Computed values

* monoclinic ordered NbAs0.25P0.75 (C2, #5): PBE DOS within ~0.4 eV of EF 0.277 states/eV per atom, mixing enthalpy with respect to I41md NbP and I41md NbAs 11.23 meV/atom
* K2AgInCl6 (Fm-3m): PBEsol ΔEf -1.4 eV atom⁻¹
* trigonal MnTiP2 (P-3m1, #164): BLYP magnetization M 0.6 Bohr magnetons per atom
* monoclinic K4NiPdAs4 (C2/m, #12): HSE06 (remark: doubtful: it includes the strain energy of another functional's geometry) mixing enthalpy with respect to Cmcm K2NiAs2 and Cmcm K2PdAs2 -1.701 meV/atom
* tetragonal MoGeSi (I4mm, #107): PW91 (remark: doubtful: it includes the strain energy of another functional's geometry) ΔEf -0.2 eV atom⁻¹
* rhombohedral ordered MnSe0.5Te0.5 (R3m, #160), (11-20) face, thickness t = 8.5 Å: PBEsol (remark: not the ground state) mean nearest-neighbour distance 2.520 Å, slab thickness d between the centres of the outermost atoms 7.162 Å, smallest interatomic separation 2.448 Å
* rhombohedral Pb2SnTiO6 (R3m, #160): PBE0 calculated max. energy gap near EF 4.612 eV, calculated E_gap (HOMO-LUMO) 4.612 eV
* orthorhombic CoNi2Al3 (Cmmm, #65): PBE DOS within ~0.2 eV of EF 0.597 states/eV per atom
* CsCl-type HfRu, (110) face, thickness t = 6.8 Å: LDA (remark: doubtful: it includes the strain energy of another functional's geometry) γ_surf 2.7 J m-2
* RuPdSi2 (P21), (001) surface, 4.7 Å film: optB86b-vdW IP 4.9 eV
* tetragonal Ti2PdZn (P4/mmm, #123), (110) face, thickness t = 9.0 Å: revPBE (remark: doubtful: it includes the strain energy of another functional's geometry) γ_surf 1.3 J m-2
* Pt3TeS3Se2 (Cm), neutral S-on-Se antisite (site 1 of 2), 27-atom cell: PBE+D3(BJ) (remark: doubtful) DOS within ~0.4 eV of EF 0.228 states/eV per atom